We ran HSE on W2Zr [P63/mmc] and found that its density of states within about 0.4 eV of the Fermi level is 0.378 states/eV per atom. We ran MS2 on CuNiAl12 [R-3] and found that its density of states within about 0.4 eV of the Fermi level is 0.386 states/eV per atom. When a V(Pd)⁰ center (next to 4 As) in As4NiPd3Zr3 [Pm] (supercell of 33 atoms) is calculated with HSE, the density of states within about 0.4 eV of the Fermi level is 0.161 states/eV per atom. We ran HSE on Mo substituting for Cr (3-fold site) in Cr23C6 [Fm-3m] (1 in 23) and found that its density of states within about 0.4 eV of the Fermi level is 0.487 states/eV per atom. We ran HSE on a Xe(i)⁰ center in PtRh2S4 [I41/amd] (supercell of 28 atoms) and found that its density of states within about 0.4 eV of the Fermi level is 0.219 states/eV per atom. When a Pt(Au) center in AuMg4Zn3 [R-3m] (substituted fraction x = 1/4) is calculated with HSE, the density of states within about 0.4 eV of the Fermi level is 0.271 states/eV per atom. When Ca3Pt2Ni7 [R-3m] is calculated with GGA-PBEsol, the density of states within about 0.4 eV of the Fermi level is 1.050 states/eV per atom, the spin polarisation near the Fermi level is -18.33 % and the largest spin moment on one atom is 0.303 μB. We ran r²SCAN on MoNbTe8V2 [Pmm2] and found that its density of states within about 0.4 eV of the Fermi level is 0.408 states/eV per atom, its spin polarisation near the Fermi level is 10.57 % and its largest spin moment on one atom is 1.314 μB. We ran GGA-PBEsol on a V(In)⁰ center (next to 6 As) in As2In3P [P-3m1] (supercell of 24 atoms) and found that its density of states within about 0.4 eV of the Fermi level is 0.528 states/eV per atom. We ran r²SCAN on a Zn(Co) center (site 1 of 6) in Co6CuNi7 [P3m1] (x_Zn = 16.7%) and found that its density of states within about 0.4 eV of the Fermi level is 0.851 states/eV per atom, its spin polarisation near the Fermi level is -63.12 %, its net spin moment of the cell is 13.52 μB and its largest spin moment on one atom is 1.993 μB. When a Ge(Al) center (next to 6 Al and 6 Rh) in Al5Rh2 [P63/mmc] (substituted fraction x = 1/20) is calculated with optB88-vdW, the density of states within about 0.4 eV of the Fermi level is 0.239 states/eV per atom. We ran GGA-PBEsol on a V(Ti)⁰ center (site 5 of 5) in C4Ti7Zr [Pm] (supercell of 36 atoms) and found that its density of states within about 0.4 eV of the Fermi level is 0.650 states/eV per atom. When a V(Sb)⁰ center in C1b MnNiSb (supercell of 24 atoms) is calculated with AM05, the density of states within about 0.4 eV of the Fermi level is 0.419 states/eV per atom, the spin polarisation near the Fermi level is 30.73 %, the net spin moment of the cell is 32.2 μB and the largest spin moment on one atom is 3.724 μB. When Zn substituting for Si (site 1 of 2) in Nb2IrPdSi2 [Pmc21] (1 in 8) is calculated with HSE, the density of states within about 0.4 eV of the Fermi level is 0.307 states/eV per atom. When a neutral Al vacancy (next to 7 Mo and 5 Nb) in Nb5Mo7Pt2Al2 [Pm] (32-atom cell) is calculated with r²SCAN, the density of states within about 0.4 eV of the Fermi level is 0.924 states/eV per atom. When a neutral Au vacancy (site 4 of 5) in Au5In6Sb4 [P1] (30-atom cell) is calculated with r²SCAN, the density of states within about 0.4 eV of the Fermi level is 0.368 states/eV per atom.